Computed values

* Si(111) whose top-layer Si atoms each carry one H, etch step H2O2(g) → H2O (near the surface, with no covalent bond to it) + O (on its neighbour Si and the site's own Si), with the surface's Si-Si (the named bond) parted (the first reaction of H2O2 near the Si-Si back bond of (*Si)2Si(OH)2; once the site has reacted with 1 H2O), 1.15 nm² cell: HSE06-D3(BJ)//r²SCAN+rVV10 (remark: not checked against measurements) adsorption energy before reaction (negative if bound) -0.50 eV, reaction energy from the separated reactants to the product -5.37 eV